First-principles data

| Formula | Symmetry | Method | Modulus of elasticity in shear [GPa] | E-modulus [GPa] |
|---|---|---|---|---|
| Al5Si18C20PN4 | Pm, #6 | r²SCAN | 181 | 427 |
| Sc2Au2InSn | P-4m2, #115 | r²SCAN | 35 | 94 |
| Zr4CN3 | Pm-3m, #221 | r²SCAN | 171 | 420 |
| Ga3AlO6 | P21/m | r²SCAN | 86 | 223 |
| LaNb3O9 | C2/m | PBEsol | 85 | 220 |
| Y5Sn3 | P6_3/mcm, #193 | r²SCAN | 48 | 116 |
| MgCu2Si2 | I4/mmm, #139 | r²SCAN | 30.1 | 82.7 |
| Mg4NiRh6As6 | I-4m2 | r²SCAN | 68 | 176 |
| NaTi3W2N6 | R-3m, #166 | r²SCAN | 155 | 385 |
| PdIn2 | Fm-3m | r²SCAN | 28 | 75 |
| GeSi4As | R-3m, #166 | r2SCAN+D4 | 38 | 92 |
| Ca2Mn2O5 | Pbam, #55 | r2SCAN+U | 73 | 182 |